DFT (PBEsol) run on Al₂B₂N₃As [Cm] finished: minimum optical phonon frequency ω_min at the Γ point (imaginary modes negative) = 26.33 cm^-1
HISS run on elemental silicon [P2₁/m], (110) facet, H-capped slab of thickness 9.7 Å finished: IP = 5.33 eV
PET-OMAD-S (machine-learned potential) run on barium zirconium oxide [R3̄c], (101̄0) facet, film thickness 3.4 Å finished: surface energy γ = 0.96 J/m^2
DFT (PBEsol) run on BaMg2PtAu [I4mm] finished: DOS within ~0.4 eV of EF = 0.410 states/eV per atom
r²SCAN+SOC run on Zr₂Ti₆Si₇Ge [Cm], neutral Si-site vacancy (site 2 of 5), 32-site supercell finished: DOS within ~0.4 eV of EF = 0.505 states/eV per atom
rev-vdW-DF2 run on aluminium monosulfide [C2/m] finished: ΔHf = -0.98 eV per atom
PET-OMat-S (machine-learned potential) run on La2Zn3Al6 [P-62m] (remark: without LO-TO splitting) finished: highest optical phonon frequency at Γ = 391 cm^-1
GAM run on CaMg6Cu6 [P6/mmm] finished: DOS within ~0.4 eV of EF = 0.414 states/eV per atom
DFT (PBEsol) run on Ba₂ZnIn [I4/mmm] finished: compression modulus = 26 GPa
DFT (PBEsol) run on SrCu2Sn [P63/mmc] (remark: without LO-TO splitting) finished: highest optical phonon frequency at Γ = 210 cm^-1
DFT (PBEsol) run on MoIr [P4/mmm], (101) facet, film thickness 8.9 Å finished: DOS within ~0.2 eV of EF = 0.855 states/eV per atom
PET-OMat-S (machine-learned potential) run on Ta₃GaN [Cmcm] finished: ΔHf = -0.64 eV per atom
hybrid DFT (HSE06) run on ordered GaAs₀.₂₅Sb₀.₇₅ [P4̄m2], neutral native As interstitial, 32 atoms per supercell, pure elements as reference (remark: doubtful: it includes the strain energy of another functional's geometry) finished: E_form = 2.99 eV
HSE12s run on Pb₅SnSe₆ [P3̄m1], neutral Se-site vacancy (site 2 of 3), 36-site supercell (remark: doubtful) finished: theoretical maximum gap around the Fermi energy = 0.336 eV
DFT (r2SCAN) run on AgFeRh₄Ga₂ [P4/mmm] finished: magnetic moment per atom = 0.61 μB/atom
DFT (r2SCAN) run on NaRa2O6At [Fm-3m], neutral O vacancy, 30-atom cell finished: displacement d_max of the most displaced host atom = 0.143 Å
HSE06+D3 run on Hf3TiS8 [R-3m], sheet, 3 layers finished: cleaving energy = 0.25 J/m^2
HISS run on beta-osmium tetraphosphide, (001) facet, film thickness 18.7 Å (remark: doubtful: it includes the strain energy of another functional's geometry) finished: surface energy γ = 1.93 J/m^2
SCAN+rVV10 run on wurtzite gallium monophosphide, Ni-for-Ga substitution, sublattice concentration 1/18 (remark: doubtful: the moment doesn't fit the electron count, so bands are partly filled on this k-mesh) finished: net magnetic moment of the simulation cell (spin only) = 2.237 μ_B, maximum local spin moment = 1.121 μ_B
DFT (r2SCAN) run on ZrPdAs [P6₃/mmc], Ti-for-Zr substitution (site 1 of 2), sublattice concentration 1/16 finished: ΔE_sub = 1.13 eV
hybrid DFT (HSE06) run on ordered Cd₀.₈Zn₀.₂S [I4̄], N-for-S substitution (next to 4 Cd), 6.67% N doping finished: theoretical maximum gap around the Fermi energy = 2.010 eV, theoretical energy gap between occupied and unoccupied states = 0.000 eV
DFT (r2SCAN) run on Ra₂TeF₂ [I4/mmm], (100) facet, film thickness 8.9 Å finished: electron affinity χ = 1.52 eV
DFT-LDA run on ordered Sn₀.₂₅Ge₀.₁₈₇₅Si₀.₅₆₂₅ [Pm], neutral Ge-site vacancy (next to 2 Ge, 1 Si and 1 Sn), 32 atoms per supercell, pure elements as reference (remark: doubtful: it includes the strain energy of another functional's geometry) finished: E_form = 1.72 eV
DFT-LDA run on Pu2Pt [Pnma], (001) surface, 9.2 Å film finished: magnetic moment per atom = 3.83 μB/atom
DFT (r2SCAN) run on Sr₃BiS₄ [I4/mmm], (100) facet, film thickness 12.0 Å finished: DOS within ~0.2 eV of EF = 0.234 states/eV per atom
LAK run on GaBAs₂ [P3m1] finished: theoretical maximum gap around the Fermi energy = 0.655 eV, theoretical energy gap between occupied and unoccupied states = 0.655 eV
MACE-MPA-0 (machine-learned potential) run on Li₁₁MgNi₄Ag₂ [Cm] finished: mean atomic volume = 14.3 A^3/atom
DFT (PBEsol) run on Ba4InO [I41/a] finished: minimum optical phonon frequency ω_min at the Γ point (imaginary modes negative) = 15.51 cm^-1
DFT (PBEsol) run on AgCu₄ [I4/mmm], (110) facet, film thickness 3.8 Å finished: surface energy γ = 1.57 J/m^2
DFT (PBEsol) run on Hf4NiSn [P4/mcc] finished: DOS within ~0.4 eV of EF = 1.075 states/eV per atom, shear modulus (VRH average) = 45.21 GPa, modulus of elasticity (Hill average) = 121.2 GPa, elastic constant C11 = 189.6 GPa, elastic constant C12 = 105.0 GPa, elastic constant C13 = 92.40 GPa
DFT-LDA run on CoSeBr [P1̄], Bi-for-Se substitution, sublattice concentration 1/12 (remark: doubtful: the moment doesn't fit the electron count, so bands are partly filled on this k-mesh) finished: net magnetic moment of the simulation cell (spin only) = 0.857 μ_B, maximum local spin moment = 0.257 μ_B
HISS run on SrAg₂Te₂ [I4/mmm], (100) facet, film thickness 8.4 Å (remark: doubtful: it includes the strain energy of another functional's geometry) finished: surface energy γ = 0.54 J/m^2